Simulation summary

* krypton [#223]: DFT-LDA (remark: without LO-TO splitting) highest Γ-point phonon frequency 100 1/cm
* Rh₅Ta₃ [#65], +1.6% (001) biaxial strain: GGA-PBEsol (remark: without LO-TO splitting) highest Γ-point phonon frequency 208 1/cm
* digallium pentatelluride [#87], uniaxial strain ε = +0.75% along [100]: HSE12 (remark: without LO-TO splitting) highest Γ-point phonon frequency 240 1/cm
* Be₅Cu [#216]: MACE-MPA-0 (machine-learned potential) (remark: without LO-TO splitting) highest Γ-point phonon frequency 860 1/cm
* Be2Zn2S3Se [Pm]: r2SCAN meta-GGA (remark: without LO-TO splitting) highest Γ-point phonon frequency 538 1/cm
* ordered TiSi₀.₇₅Ge₀.₂₅ [#12]: PET-MAD-S 1.6 (machine-learned potential) (remark: without LO-TO splitting) highest Γ-point phonon frequency 362 1/cm
* InAl3Sb4 [P-43m], at 2 GPa: GGA-PBEsol (remark: without LO-TO splitting) highest Γ-point phonon frequency 333 1/cm
* indium arsenate [#88]: HSE06 hybrid DFT (remark: without LO-TO splitting) highest Γ-point phonon frequency 834 1/cm
* CdGeK₂S₄ [#82]: r2SCAN meta-GGA (remark: without LO-TO splitting) highest Γ-point phonon frequency 384 1/cm
* CLa₂N₂O₂ [#164]: GGA-PBEsol (remark: without LO-TO splitting) highest Γ-point phonon frequency 2107 1/cm
* cubic Laves phase Cr₂Nb: DFT-LDA (remark: without LO-TO splitting) highest Γ-point phonon frequency 430 1/cm
* ordered Hf₀.₂Zr₀.₈ [#71]: GGA-PBEsol (remark: doubtful: the cells may differ in a second way, such as a distortion that only some of them made, so their differences needn't come from the stated change; without LO-TO splitting) highest Γ-point phonon frequency 171 1/cm
* ZrSn2S4Se2 [P3m1], +1.5% uniaxial strain along [11-20]: r²SCAN+D3(BJ) (remark: without LO-TO splitting) highest Γ-point phonon frequency 345 1/cm
* CHfMo₃N₃ [#38]: GGA-PBEsol (remark: without LO-TO splitting) highest Γ-point phonon frequency 656 1/cm
* ordered AlP₀.₈Sb₀.₂ [#160], cell parameters taken from Al₅As₄Sb: PET-MAD-S 1.6 (machine-learned potential) (remark: without LO-TO splitting) highest Γ-point phonon frequency 430 1/cm
* Ba4SSe3 [Cmmm]: r2SCAN meta-GGA (remark: without LO-TO splitting) highest Γ-point phonon frequency 176 1/cm